Simulation summary

CaAu$_2$GaAl (100) (P4/nmm) (4.3 Å film) was studied in optPBE-vdW, where its computed energy gap equals 0.00 eV. Within r2SCAN+D3(BJ)-ATM, Mg$_2$TiAu$_3$ (101) (P4/mmm) (12.1 Å film) (remark: doubtful: it includes the strain energy of another functional's geometry) is found to have a surface energy of 1.49 J/m^2. Within HISS, the (101) surface of VW4Si3 (I4/mcm) (8.6 Å film) is found to have an E$_{vac}$ − E$_F$ of 4.52 eV. W$_5$Mo$_3$ (110) (P4/mmm) (8.9 Å film) was studied in EAM (force field), where its surface energy equals 2.42 J/m^2. The point defect $\mathrm{Vac_{N}}^{0}$ (site 1 of 2) in Zr$_5$C$_2$N$_3$ (I4/mmm) (50-atom cell, from the pure elements) was studied in DFT-HSE06 (remark: doubtful: it includes the strain energy of another functional's geometry), where its E$_{form}$ equals 3.28 eV. A (10$\bar{1}$0)-oriented slab of Zr$_3$C$_2$N (about 8 Å thick ({211} on the underlying cubic axes)) was studied in TM, where its DOS within ~0.2 eV of E$_F$ equals 0.606 states/eV per atom. Sc$_3$RhCu$_2$ (10$\bar{1}$0) (P$\bar{3}$m1) (7.8 Å film) was studied in DFT-r2SCAN, where its DOS within ~0.2 eV of E$_F$ equals 0.799 states/eV per atom. RbLiGeF$_6$ (P312) was studied in DFT (LDA), where its bulk modulus K equals 38 GPa. Within DFT-PBEsol, As-site Ge in RbK₂Cu₃As₂ (R-3m) (1 in 8) (remark: doubtful) is found to have a total magnetization of the cell of 0.400 Bohr magnetons and a maximum atom-resolved spin moment of 0.063 Bohr magnetons. Within DFT-PBEsol, FeIn$_2$O$_4$ (I4$_1$/amd) is found to have a unit-cell edge length a of 6.330 angstrom and a lattice parameter c of 8.955 angstrom. Within MACE-MPA-0 (machine-learned potential), Fe$_2$SN$_3$ (Pm) (remark: doubtful: it relaxed to a cell whose proportions differ from the given one's by over 8%) is found to have an aggregate shear-wave velocity V$_S$ of 3.161 km s⁻¹ and a θ$_D$ from elastic constants of 495.3 K. Within DFT-HSE06, the point defect $\mathrm{Ge_{Ga}}$ (site 2 of 2) in In$_3$Ga$_2$AsSb$_4$ (C2) (1 in 6) (remark: doubtful) is found to have a ΔE$_{sub}$ of 1.34 eV.